Substitutional niobium (NbSi) in c-Si (charge 0, spin 1/2, about D2d symmetry, nucleus: Si with 4 Si at 2.34 to 2.36 Å, 3.88 Å from the atom with the most spin, mean of 8 alike) was studied in DD-PBE0 on HSE06 geometries, where its net unpaired spin inside the atomic Voronoi polyhedron equals 0.011 electrons.

Within r²SCAN + SOC, hexagonal CaRh6As4 (calcium rhodium arsenide) [P-6m2] (crystal structure from r2SCAN) is found to have a G/A (ballistic) across (0001) of 0.386 ×10¹⁵ S/m², a G/A (ballistic) across (10-10) of 0.378 ×10¹⁵ S/m², a G/A (ballistic) across (11-20) of 0.385 ×10¹⁵ S/m² and a G/A (ballistic) across (10-11) of 0.378 ×10¹⁵ S/m².

The reaction MoO2Cl* + H2 → MoHO2* + HCl on amorphous MoO3 with 4.1 OH per nm² (a model of molybdenum's native oxide), carrying the product of O-H* + MoO2Cl2 → O-MoO2Cl* + HCl (supercell area of 1.46 nm²) was studied in rev-vdW-DF2//r²SCAN+rVV10 (remark: not checked against measurements; an approximate top, which may be no true saddle; one patch of a glass that a learned potential made; the precursor's own reaction is doubtful), where its E_TS − E_IS, with the adsorbed state as initial state (IS) equals 1.29 eV and its transition-state level, with the zero of energy at the separated reactants equals 1.24 eV.

A surface Rh atom (bonded to H and 9 Rh, and to As of the adsorbate; 0.1 Å above the adsorbate-free surface's top heavy atom; one of 3 alike) beside reacted AsH3 (split into As (on Rh) and 3 × H (on Rh)) on clean (111) surface of rhodium (surface coverage 1.01 nm⁻²) was studied in r²SCAN ΔSCF on r²SCAN+rVV10 geometries (remark: its lab check passed, but had no case like this; other products may be lower), where its Rh 3d5/2 binding energy (referenced to the Fermi level, calibrated to one measured line) equals 307.07 eV, its Rh 3d5/2 chemical shift referenced to the substrate's own Rh 3d5/2 line equals -0.15 eV, its initial-state component of the Rh 3d5/2 binding energy shift with respect to the substrate line equals -0.36 eV and its final-state (screening) contribution to the Rh 3d5/2 binding energy shift from the substrate line equals 0.21 eV.